DFT results

- Ni adatom on Cu(111): RPBE (remark: the same calculation in r2SCAN+rVV10 missed its lab check on barriers) hopping barrier along the easiest diffusion direction 0.042 eV
- single Co adatom on Al-substituted Mo(110) (Al in 1/4 of the top layer): PBEsol (remark: not checked against measurements; functionals disagree on its spin; the added element's arrangement is assumed) hopping barrier along the easiest diffusion direction 0.813 eV
- a single Ir adatom on Ir(111) with a quarter monolayer of N: r2SCAN+rVV10 (remark: not checked against measurements; the search for paths was incomplete; a lower route may have been missed; the added element's arrangement is assumed) hopping barrier along the easiest diffusion direction 0.892 eV
- lone W adatom on a single pseudomorphic W layer supported on Ru(0001): PBEsol (remark: not checked against measurements; the added element's arrangement is assumed) hopping barrier along the easiest diffusion direction 0.281 eV
- single adatom of Cu on a one-layer-thick WSe₂ sheet: rev-vdW-DF2 (remark: the same calculation in r2SCAN+rVV10 missed its lab check on barriers) hopping barrier along the easiest diffusion direction 0.139 eV
- a single W adatom on W(110) with Sb in a quarter of its top layer: PBEsol (remark: not checked against measurements; the adatom is metastable, as it's lower once it enters or rearranges the surface; it may sink or react before it hops; the adatom is partly embedded, or the surface buckles under it; the added element's arrangement is assumed) hopping barrier along the easiest diffusion direction 1.296 eV, E_exch, barrier for swapping with a top-layer atom 0.208 eV
- single Mo adatom on In-substituted Ta(110) (In in 1/4 of the top layer): r2SCAN+rVV10 (remark: not checked against measurements; the added element's arrangement is assumed) hopping barrier along the easiest diffusion direction 1.381 eV, E_exch, barrier for swapping with a top-layer atom 0.925 eV
- isolated Mo adatom on a pseudomorphic Cu monolayer on Co(0001): RPBE (remark: not checked against measurements; the added element's arrangement is assumed) hopping barrier along the easiest diffusion direction 0.017 eV
- single Co adatom on clean MgO(100): rev-vdW-DF2 (remark: the same calculation in r2SCAN+rVV10 missed its lab check on barriers) hopping barrier along the easiest diffusion direction 0.541 eV